[r2SCAN+rVV10] β-Si₃N₄(0001) surface with 6.0 NH₂ and 6.0 NH groups per nm², C atom (in CH3; bonded to 3 H, and to N of the surface) of reacted CH2 (turned into CH3 (with H from the slab, on N)), surface concentration Γ = 0.67 nm⁻² (remark: other products may be lower): shortest bond length C-H = 1.09 Å, longest bond length C-H = 1.10 Å, bond length C-N (to the surface) = 1.46 Å, height above the adsorbate-free surface's top heavy atom = 1.3 Å
[r2SCAN+rVV10] pristine RuAl(110), C atom (bonded to 3 H and In, and to Ru of the surface; one of 2 alike) of intact adsorbed InMe3, surface concentration Γ = 1.00 nm⁻² (remark: at best metastable, as a reacted form is lower): shortest bond length C-H = 1.09 Å, longest bond length C-H = 1.12 Å, bond length C-In = 2.26 Å, bond length C-Ru (to the surface) = 2.46 Å, height above the adsorbate-free surface's top heavy atom = 2.6 Å
[r2SCAN+rVV10] adsorbate-free Ir(111), C atom (in C3H9Si; bonded to 3 H and Si; one of 3 alike) of reacted SiHMe3 (split into C3H9Si (on Ir) and H (on Ir)), surface concentration Γ = 0.98 nm⁻² (remark: other products may be lower): shortest bond length C-H = 1.09 Å, longest bond length C-H = 1.10 Å, bond length C-Si = 1.88 Å, height above the adsorbate-free surface's top heavy atom = 3.3 Å
[r2SCAN+rVV10] adsorbate-free Al(111), C atom (in C2H6N; bonded to 3 H and N; one of 2 alike) of the adsorbed product of the step SiMe3(NMe2) → SiMe3* + NMe2*, surface concentration Γ = 0.91 nm⁻² (remark: the product may have lower forms): shortest bond length C-H = 1.09 Å, longest bond length C-H = 1.10 Å, bond length C-N = 1.45 Å, height above the adsorbate-free surface's top heavy atom = 3.1 Å
[r2SCAN+rVV10] gaseous bis(tert-butylimido)bis(dimethylamido)tungsten (W(NtBu)2(NMe2)2), C atom (bonded to 3 H and N; one of 4 alike), isolated molecule: shortest bond length C-H = 1.09 Å, longest bond length C-H = 1.10 Å, bond length C-N = 1.45 Å
[r2SCAN+rVV10] pristine AlN(101̄0), C atom (in CH3; bonded to 3 H, and to Al of the surface) of reacted SiMe3(NMe2) (split into C4H12NSi (on Al and N) and CH3 (on Al)), surface concentration Γ = 1.08 nm⁻² (remark: other products may be lower): shortest bond length C-H = 1.09 Å, longest bond length C-H = 1.10 Å, bond length C-Al (to the surface) = 1.99 Å, height above the adsorbate-free surface's top heavy atom = 2.0 Å
[r2SCAN+rVV10] adsorbate-free Ru(0001), C atom (bonded to 2 H and 2 C; one of 2 alike) of intact adsorbed Ru(EtCp)2, surface concentration Γ = 0.99 nm⁻² (remark: at best metastable, as a reacted form is lower): shortest bond length C-H = 1.09 Å, longest bond length C-H = 1.11 Å, shortest bond length C-C = 1.49 Å, longest bond length C-C = 1.52 Å, height above the adsorbate-free surface's top heavy atom = 3.4 Å
[r2SCAN+rVV10] Mo(110), with half a layer of O in threefold hollows (2×1), C atom (bonded to 2 H, C and Zn) of intact adsorbed ZnEt2, coverage 0.89 per nm² (remark: at best metastable, as a reacted form is lower): shortest bond length C-H = 1.09 Å, longest bond length C-H = 1.10 Å, bond length C-C = 1.52 Å, bond length C-Zn = 1.97 Å, height above the adsorbate-free surface's top heavy atom = 2.4 Å
[r2SCAN+rVV10] hydroxylated m-HfO₂(1̄11) slab with 2.3 singly coordinated and 2.3 bridge-bonded OH groups per nm² of surface, C atom (bonded to 2 H, C and Al, and to Hf of the surface) of intact adsorbed AlEt3, surface concentration Γ = 0.76 nm⁻² (remark: a bond of the surface opens): shortest bond length C-H = 1.10 Å, longest bond length C-H = 1.11 Å, bond length C-C = 1.54 Å, bond length C-Al = 2.09 Å, bond length C-Hf (to the surface) = 2.60 Å, height above the adsorbate-free surface's top heavy atom = 0.9 Å
[r2SCAN+rVV10] adsorbate-free cubic-phase TaN(100) with structural distortion, C atom (in C2H3O; bonded to 3 H and C) of reacted acetic acid (split into C2H3O (on Ta) and OH (on Ta)), surface concentration Γ = 0.65 nm⁻² (remark: the thin slab distorts; the surface is metastable, as it has a lower form; other products may be lower): shortest bond length C-H = 1.09 Å, longest bond length C-H = 1.10 Å, bond length C-C = 1.49 Å, height above the adsorbate-free surface's top heavy atom = 2.8 Å
[r2SCAN+rVV10] gaseous trimethyl(pyrrolidino)silane (SiMe3(NC4H8)), C atom (bonded to 2 H, N and C; one of 2 alike), free molecule: shortest bond length C-H = 1.09 Å, longest bond length C-H = 1.10 Å, bond length C-N = 1.46 Å, bond length C-C = 1.53 Å
[r2SCAN+rVV10] bare Pnma-NiSi(010) (shortest cell edge along b), C atom (bonded to 3 H and Ga, and to Ni of the surface) of intact adsorbed GaMe3, surface concentration Γ = 0.89 nm⁻² (remark: the thin slab distorts; the surface is metastable, as it has a lower form; at best metastable, as a reacted form is lower): shortest bond length C-H = 1.09 Å, longest bond length C-H = 1.10 Å, bond length C-Ga = 2.22 Å, bond length C-Ni (to the surface) = 2.10 Å, height above the adsorbate-free surface's top heavy atom = 2.5 Å
[r2SCAN+rVV10] bare NiAl(110), C atom (bonded to 3 H and N; one of 8 alike) of intact adsorbed Zr(NMe2)4, coverage 1.08 per nm²: shortest bond length C-H = 1.09 Å, longest bond length C-H = 1.10 Å, bond length C-N = 1.47 Å, height above the adsorbate-free surface's top heavy atom = 3.1 Å
[r2SCAN+rVV10] InGaZnO₄ (amorphous, bare surface), C atom (in C2H5Zn; bonded to 2 H, C and Zn) of reacted ZnEt2 (split into C2H5Zn (on O) and C2H5 (on In)), surface concentration Γ = 0.86 nm⁻² (remark: one small patch, and a learned potential made the glass; other products may be lower): shortest bond length C-H = 1.09 Å, longest bond length C-H = 1.10 Å, bond length C-C = 1.53 Å, bond length C-Zn = 1.94 Å, height above the adsorbate-free surface's top heavy atom = -0.1 Å
[r2SCAN+rVV10] clean C54-TiSi₂(001) slab, C atom (in C4H10Ga; bonded to 2 H, C and Ga, and to Ti of the surface) of reacted GaEt3 (split into C4H10Ga (on Si and Ti) and C2H5 (on Si and Ti)), surface concentration Γ = 0.64 nm⁻² (remark: the thin slab distorts; the surface is metastable, as it has a lower form; other products may be lower): shortest bond length C-H = 1.09 Å, longest bond length C-H = 1.11 Å, bond length C-C = 1.53 Å, bond length C-Ga = 2.02 Å, bond length C-Ti (to the surface) = 2.74 Å, height above the adsorbate-free surface's top heavy atom = 2.6 Å
[r2SCAN+rVV10] Si₀.₅Ge₀.₅(100)-(2×1) with the dangling bond of every dimer atom saturated by one H, C atom (in CH3; bonded to 3 H, and to Si of the surface) of reacted GaMe3 (split into C2H6Ga (on Ge) and CH3 (on Si)), surface concentration Γ = 0.82 nm⁻² (remark: one random arrangement of the alloy; other products may be lower): shortest bond length C-H = 1.09 Å, longest bond length C-H = 1.10 Å, bond length C-Si (to the surface) = 1.89 Å, height above the adsorbate-free surface's top heavy atom = 1.7 Å